When AgCo2Sc8 (space group Imm2, no. 44) is calculated with DFT-r2SCAN, the shortest Sc–Co bond length is 2.53 Å and the shortest Sc–Ag bond length is 2.67 Å.
We ran r2SCAN+rVV10 on Rb3Sm2HoTe6 (space group C2/m) and found that its shortest Ho–Te bond length is 3.09 Å, its shortest Sm–Te bond length is 3.15 Å and its shortest Rb–Te bond length is 3.60 Å.
We ran DFT-r2SCAN on ZrIn2 (space group I41/amd) and found that its In–In nearest-neighbor distance is 2.99 Å and its shortest Zr–In bond length is 3.04 Å.
We ran DFT-r2SCAN on K4Np3O12Rb (space group Im-3m, no. 229) and found that its shortest Np–O bond length is 1.83 Å, its shortest Rb–O bond length is 2.55 Å and its shortest K–O bond length is 3.10 Å.